First-principles data

## SnGeSb2Te3Se2 (Cm)
PBE results
SnGeSb2Te5–SnGeSb2Se5 mixing energy (Cm endmembers as reference): 6.494 meV/atom

## SnGeSb2Te2Se3 (Cm)
PBE results
SnGeSb2Te5–SnGeSb2Se5 mixing energy (Cm endmembers as reference): 5.199 meV/atom